Computed values

- SnGe3SSe3 (Pmm2), P = 2 GPa: PET-OMat-S (machine-learned potential) atomic volume 23.0 Å³/atom
- AgIn4AuSn4 (C2): MS2 density of states N(E) averaged over approximately EF ± 0.2 eV 0.417 states/eV per atom
- ordered CuIn0.5Al1.5 (Fmm2): optB88-vdW density of states N(E) averaged over approximately EF ± 0.2 eV 0.349 states/eV per atom
- ordered In0.5Ga0.5Se (R3m), P = 6 GPa: rVV10 atomic volume 24.5 Å³/atom
- In2GaAl2Sb5 (R3m), -0.5% uniaxial strain along [1-100]: DFT-PBE E(ε) − E(0) 0.137 meV atom⁻¹, uniaxial stress (tension positive) -0.282 GPa
- HgNb2 (P63/mmc): DFT-PBE (remark: doubtful: it includes the strain energy of another functional's geometry) ΔEf 0.28 eV/atom
- Sr2ScTaO6 (P4/mmm): DFT-r2SCAN ΔEf -3.46 eV/atom
- ScGaAlInO6 (R3): SevenNet-0+D3(BJ) (machine-learned potential) frequency of the lowest Γ-point optical mode (negative values denote imaginary frequencies) 146.9 cm^-1
- SnSi5C6 (P3m1), P = 3 GPa: PW91 orientationally averaged effective hole mass (harmonic average) 0.621 m_e
- palladium selenite, 2D sheet, in-plane εxx = εyy = -1.5%: DFT-r2SCAN valence band maximum below the vacuum level 5.44 eV
- silver aluminate (R3m), P = 3 GPa: DFT (LDA) calculated VBM–CBM gap 1.22 eV [lab value: AgAlO2 (orthorhombic β, Pna21) at ambient pressure: band gap 2.95 eV]
- PbSiP2 (P3m1), (0001) in-plane biaxial strain of +0.8%: PBE+D3(BJ) calculated minimum direct band gap 0.769 eV
- rutile-type cobalt(II) fluoride: DFT-PBE calculated density 4.458 g/cm3, mean NN distance 2.033 Å, lattice parameter a 4.738 Å, unit-cell parameter c 3.217 Å, average distance from the Co site to its 6 nearest neighbors 2.064 Å [lab value: density 4.46 g/cm³ (298 K), a = 4.7, c = 3.19 Å (rutile)]
- LiGaIr4O8 (F-43m): MACE-MPA-0 (machine-learned potential) atomic volume 11.3 Å³/atom
- antiperovskite Sc3BIn (Pm-3m): DFT-r2SCAN bulk modulus K 83 GPa
- NiPd (R-3m): DFT-PBEsol total magnetic moment per atom 0.52 μB per atom
- TlI, sheet, +3% biaxial strain in its plane: rev-vdW-DF2 (remark: without LO-TO splitting) maximum zone-center phonon frequency (no LO-TO splitting) 91 cm^-1
- PbGe9 (Imm2), -3% uniaxial strain along [100]: PET-OMAD-S (machine-learned potential) E(ε) − E(0) 5.823 meV atom⁻¹, uniaxial stress (tension positive) -2.560 GPa
- GeSi4 (Cm), +1% biaxial strain in the (100) plane, other dimensions held: GFN1-xTB (tight binding) calculated minimum direct band gap 0.816 eV
- ordered Sn0.0625Ge0.1875Si0.75 (R3m), ε_biax = +1.5% in the (0001) plane, all other strains zero: DFT-r2SCAN calculated VBM–CBM gap 0.25 eV
- NbVCN (Pmm2): PET-OMat-S (machine-learned potential) modulus of rigidity (Hill average) 184.9 GPa, Young's modulus (Voigt–Reuss–Hill average) 461.8 GPa, Poisson's ratio (Voigt–Reuss–Hill average) 0.249, polycrystalline P-wave velocity 8.934 km/s, polycrystalline shear wave velocity 5.167 km/s, Debye temperature from elastic constants 787.9 K
- MnZn (Pm-3m): DFT-PBEsol (remark: doubtful) bulk modulus K 135 GPa
- KCNTe (Pbcm): WC (remark: doubtful: it includes the strain energy of another functional's geometry) ΔEf -0.13 eV/atom
- Ga2AsCl (P-6m2): rev-vdW-DF2 ΔEf -0.29 eV/atom
- Al2B2N3As (Pmm2), at 2 GPa: rev-vdW-DF2 orientationally averaged effective hole mass (harmonic average) 1.209 m_e
- ordered In0.25Ga0.75Se (P3m1), ε_[11-20] = +2.4%, uniaxial: PET-OMAD-S+D3(BJ) (machine-learned potential) E(ε) − E(0) 2.846 meV atom⁻¹, uniaxial stress (tension positive) 1.600 GPa
- Pt3PdGeSi3 (Pm): revPBE density of states N(E) averaged over approximately EF ± 0.2 eV 0.255 states/eV per atom
- ordered Ge1.5Si1.5N4 (Cc), ε_biax = +3% in the (001) plane, all other strains zero: HSE06@PBE calculated VBM–CBM gap 3.94 eV
- ordered Ge0.25Si0.75 (R3m), ε_biax = +2% in the (0001) plane, all other strains zero: DFT-r2SCAN E(ε) − E(0) 11.59 meV atom⁻¹, direction-averaged in-plane stress σip (positive for tension) 4.284 GPa
- Ag3Sb (Pmmn): WC density of states N(E) averaged over approximately EF ± 0.2 eV 0.253 states/eV per atom
- In2Ga2As3P (P3m1), (10-10) in-plane biaxial strain of +2%: DFT-PBEsol unit-cell parameter c 13.83 Å, calculated density 5.108 g/cm3, mean NN distance 2.501 Å, shortest bond length from As to its first coordination sphere 2.497 Å, longest As bond length in the first coordination shell 2.674 Å, strain component in the direction normal to (10-10) -1.310 %
- WTeO6, 2D sheet: DFT-PBEsol (remark: doubtful: it includes the strain energy of another functional's geometry) ΔEf -1.31 eV/atom